Calculated properties

[r2SCAN+rVV10] a single Ru adatom at an A step (with a square microfacet), with Ti in every third site of its edge, of Ru(0001) (remark: the adatom is metastable, as it's lower once it enters or rearranges the surface; the slab's magnetism may be an artefact; the added element's arrangement is assumed): energy at the step's foot relative to the terrace = -1.228 eV
[PBEsol + dilute-defect thermodynamics] tetragonal TiAl3 (I4/mmm), v_Ti, D022 structure (remark: not checked against measurements): effective formation energy at low temperature (stoichiometric crystal) = 1.43 eV
[r²SCAN] Al-doped 4H-SiC (P6₃mc, 1.3×10²¹ cm⁻³, 2.78% of Si sites substituted), periodic array of neutral dopants, site beside 4 C (hexagonal), at the undoped r2SCAN lattice, site symmetry 3m, no spin-orbit coupling (remark: not checked against measurements; another form is close in energy, and other methods may prefer it): Fermi level below the valence band edge (undoped host with as many holes in rigid bands) = 0.197 eV, density of states at the Fermi level (undoped host with as many holes in rigid bands) = 1e+22 per eV per cm³
[r²SCAN] one Cl atom replacing one O atom in amorphous In-Ga oxide (In:Ga atomic ratio 1:1), at an O site originally bonded to Ga at 1.83 Å, In at 2.09 Å, In at 2.10 Å, Fermi level at the conduction band minimum, against ½Cl2 and ½O2 (remark: a learned potential made the glass; not checked against measurements; one site in one model): formation energy (charge +1) = 1.90 eV
[ωB97M-V//ωB97X-D3(BJ)] insertion channel of the gas-phase SiH2 + InCl3 reaction leading to In(SiH2Cl)Cl2: reaction enthalpy at 298 K = -247.4 kJ/mol, Gibbs energy of reaction at 100 °C and 1 bar = -195.0 kJ/mol, Gibbs energy of reaction at 200 °C and 1 bar = -180.3 kJ/mol, Gibbs energy of reaction at 300 °C and 1 bar = -165.6 kJ/mol, Gibbs energy of reaction at 400 °C and 1 bar = -151.0 kJ/mol
[r2SCAN on r2SCAN+rVV10 geometries] clean m-HfO2(-111), surface Hf atom (bonded to 6 O, and to O of the adsorbate; 1.4 Å below the adsorbate-free surface's top heavy atom) beside intact adsorbed MoO2Cl2, coverage 0.76 per nm²: Bader charge of Hf (ground state) = 2.64 e, Bader charge of Hf (with the core hole, counting its charge) = 2.79 e
[r2SCAN with HSE06 band edges] zircon-type ZrSiO4, Er_Zr, in the growth that favours it most, with chemical potentials relative to the elements of -8.44 eV for Er and -9.29 eV for Zr (remark: the guest's 4f shell is frozen; not checked against measurements): formation energy with Fermi level at valence band top (charge +1) = 2.27 eV, formation energy with Fermi level at valence band top (charge -1) = 2.90 eV, formation energy with Fermi level in mid gap = -0.33 eV
[r2SCAN+rVV10] α-AlF3(01-12) with a single AlF3 ad-unit, reaction Al* + F* + Ga(NMe2)3(g) → Al(NMe2)* + GaF(NMe2)2(g) at the added Al atom (originally bonded to 5 F), 1.92 nm² cell (remark: not checked against measurements): reaction energy of the ligand's uptake = -0.37 eV
[HSE06 (relaxed in HSE06)] interstitial hydrogen in amorphous indium gallium zinc oxide (In:Ga:Zn = 2:1:1), 171-atom sample no. 5, Fermi level at the conduction band minimum, against ½H2 (remark: a learned potential made the glass; the activation energy is too high, to judge by measurements): lowest formation energy plus long-range migration barrier (charge +1) = 0.25 eV
[PBEsol on rescaled r2SCAN geometries (VASP)] cubic Ge (Fd-3m), substitutional Sb solute on the Ge site at a coherent (111) twin boundary, charge 0, with its carrier, as in a heavily doped crystal, relative to its site in the bulk (remark: not checked against measurements): site energy (1.2 Å from the fault's middle, in hexagonal stacking) = -0.052 eV, site energy (2.1 Å from the fault's middle, in cubic stacking) = -0.029 eV
[r2SCAN+rVV10] zinc blende AlN with Ca on 16.7% of the cation sites and Ta on 8.33% of the cation sites, stress-free, one quasi-random Al36Ca8Ta4N48 cell: effective coordination number of N = 3.5, mean bond length of N = 1.917 Å
[r²SCAN] wurtzite BeO, substitutional vanadium on the beryllium site: unpaired electrons (charge -3) = 4, local moment on the V atom (charge +2, in its PAW sphere) = 0.95 μB, local moment on the V atom (charge +1, in its PAW sphere) = 1.81 μB, local moment on the V atom (charge 0, in its PAW sphere) = 2.53 μB, local moment on the V atom (charge -1, in its PAW sphere) = 3.03 μB, local moment on the V atom (charge -2, in its PAW sphere) = 3.23 μB
[CCSD(T)//ωB97X-D3(BJ)] gas-phase ion-pair dissociation e⁻ + CFClI2 → CFI2⁺ + Cl⁻ + e⁻ (remark: not checked against measurements): thermochemical threshold energy at 0 K = 7.21 eV
[harmonic transition-state theory on rev-vdW-DF2] CO2 dissociation to CO + O on Mo(110) with 10.7 preadsorbed CO per nm², 1.12 nm² cell (remark: this method missed its lab check on clean surfaces' barriers; any barrier to entering the layer is left out; the saddle is mainly another motion than the bond's breaking): log10 of the reaction probability per collision from the gas (300 °C, if the layer doesn't block it) = -4.9
[ωB97M-V//ωB97X-D3(BJ)] gas-phase F-loss channel [CrOF]⁺ → [CrO]⁺ + F (remark: not checked against measurements): dissociation energy at 0 K = 4.22 eV
[CCSD(T)//ωB97X-D3(BJ)] the gas-phase dissociation AuMe(CNMe) → AuMe + CNMe, CNMe: methyl isocyanide (remark: not checked against measurements): bond dissociation energy at 0 K = 1.78 eV